formula & space group & system & method & remark & result \\
\hline
Ta & Im-3m & freestanding 0.7-nm-thick (110)-oriented thin film, 3 atomic layers thick, top surface covered by an ordered nitrogen overlayer at 6.5 atoms nm⁻², T = 300 K, current ∥ [1-1-1], from atomic-sphere projections & r²SCAN & - & ballistic conductance fraction on the N adatoms 2.5 %; proportion of the total ballistic conductance G_bal in atomic plane 1, counting from the top 31.3 %; proportion of the total ballistic conductance G_bal in atomic plane 2, counting from the top 23.3 %; proportion of the total ballistic conductance G_bal in atomic plane 3, counting from the top 43.0 % \\
extra Al atom in porous organosilicate dielectric (SiCOH) with 2 CH3 : 3 Si & - & electron chemical potential at midgap & HSE06 on r²SCAN geometries & not checked against measurements; the glass is a bond-switching model & thermodynamically stable charge state 1 e \\
bare (110)-oriented tungsten surface & - & W atom (in F5W; bonded to 5 F, and to 2 W of the surface) of the adsorbed product of the step WF6 → WF5* + F*, θ = 0.88 nm⁻² & r²SCAN ΔSCF on r²SCAN+rVV10 geometries & its lab check passed, but had no case like this; the product may have lower forms; less sure for a transition metal in a compound & W 4f7/2 core-level binding energy relative to EF (calibrated against one experimental peak) 32.80 eV; W 4f7/2 BE shift from the substrate signal 1.40 eV; initial-state component of the W 4f7/2 binding energy shift with respect to the substrate line 1.85 eV; screening component of the substrate-referenced tungsten 4f7/2 binding-energy shift -0.45 eV \\
the reaction CC(O)O* → CO2* + C* on Ru(10-15) & - & - & optB88-vdW//rev-vdW-DF2 & not checked against measurements & energy of reaction with all species adsorbed separately 0.14 eV \\